Simulation summary

With DFT-PBEsol, we obtain for TiPbCSn (space group P3m1) a density of electronic states g(E) within roughly 0.2 eV on either side of the Fermi level of 0.780 states/eV per atom and a maximum local spin moment of 0.970 Bohr magnetons. Calculations on Ru2Ni (space group P4/nmm) (+2% (100) biaxial strain, out-of-plane dimension fixed) with DFT-PBEsol yield a density of electronic states g(E) within roughly 0.2 eV on either side of the Fermi level of 1.327 states/eV per atom, a strain-induced change in total energy of 19.91 meV/atom and an average of the two in-plane principal stresses (tension taken as positive) of 12.35 GPa.